First-principles data

Li₄CuCl₅ (space group C2/m, No. 12) by r2SCAN meta-GGA -> crystal density 2.48 g/cm^3, formation energy with respect to competing phases 28 meV per atom, cohesive energy Ec 3.42 eV/atom
alpha-GaAsO₄ by r2SCAN+rVV10 -> crystal density 4.34 g/cm^3, cohesive energy Ec 4.60 eV/atom; vs experimental value: density 4.2 g/cm³ (hexagonal)
Tl2TcCl6 (space group Fm-3m) by r2SCAN+rVV10 -> crystal density 5.20 g/cm^3, formation energy with respect to competing phases -119 meV per atom, cohesive energy Ec 3.37 eV/atom
ZrI₂ (space group R3̄, No. 148) by r2SCAN+rVV10 -> crystal density 5.60 g/cm^3, formation energy with respect to competing phases 69 meV per atom, cohesive energy Ec 3.94 eV/atom
YCo5 (space group P6/mmm) by r2SCAN meta-GGA -> crystal density 7.68 g/cm^3, formation energy with respect to competing phases 16 meV per atom, cohesive energy Ec 4.71 eV/atom, electronic DOS g(EF) 0.87 per eV per atom; vs experimental value: density 7.6 g/cm³ (X-ray density)
SrRu₂O₆ (space group P3̄1m, No. 162) by DFT (PBE) -> crystal density 5.06 g/cm^3, formation energy with respect to competing phases -61 meV per atom, cohesive energy Ec 5.24 eV/atom
PH4Cl5 (space group Cm) by r2SCAN+D4 -> crystal density 1.57 g/cm^3, formation energy with respect to competing phases 59 meV per atom
RbSO4F (space group P-1) by r2SCAN meta-GGA -> crystal density 3.08 g/cm^3, formation energy with respect to competing phases 287 meV per atom, cohesive energy Ec 3.69 eV/atom